Simulation summary

[DFT (r2SCAN)] Zn2Sn2SbP3 (31-1) (space group C2, #5) (remark: may be polar): γ_surf = 0.73 J m⁻²
[DFT (r2SCAN)] Zr4RuPd (110) (space group I422, #97): γ_surf = 1.79 J m⁻²
[r2SCAN+rVV10] Mg2Ni3P (11-23) (space group R-3m, #166), spin-paired calculation: γ_surf = 1.78 J m⁻²
[r2SCAN+rVV10] ordered CdTe0.25S0.75 (110) (space group I-42m, #121): γ_surf = 0.50 J m⁻²
[DFT (r2SCAN)] MnCuAl2 (213) (space group I4/mmm, #139): γ_surf = 1.41 J m⁻²
[r2SCAN+rVV10] Ba2Zr3S8 (201) (space group C2/m, #12): γ_surf = 0.60 J m⁻²
[DFT (r2SCAN)] Fe6Co (11-23) (space group R-3m, #166): γ_surf = 2.74 J m⁻²
[DFT (r2SCAN)] MgNi2O3(O2) (space group Cmcm, #63), (041) surface plane: γ_surf = 0.54 J m⁻²
[DFT (r2SCAN)] Sc5S7 (31-1) (space group C2/m, #12): γ_surf = 0.64 J m⁻²
[DFT (r2SCAN)] AlRuO4 (space group P21/c), (11-1) surface: γ_surf = 1.10 J m⁻²
[DFT (r2SCAN)] Lu7Y8RuO16(O2)8 (space group Cm), (001) surface (remark: may be polar): γ_surf = 0.95 J m⁻²
[DFT (r2SCAN)] TaRhGa (210) (space group Pnma, #62): γ_surf = 1.77 J m⁻²